We ran LAK on r²SCAN geometries on a Ga atom (bonded to 4 O; 2.94 Å from the defect) at interstitial H (charge -1; as H on metal; nearest metals In at 1.7 Å, Ga at 2.9 Å, In at 2.9 Å, Ga at 3.4 Å and Ga at 3.5 Å) in InGaZnO4 (amorphous, low density, 5.53 g/cm³) (remark: such values missed their lab check; a learned potential made the glass; usually not the lowest form at this charge; includes a lasting rearrangement of the glass) and found that its C_Q (e²qQ/h) of ⁷¹Ga is 17.6 MHz.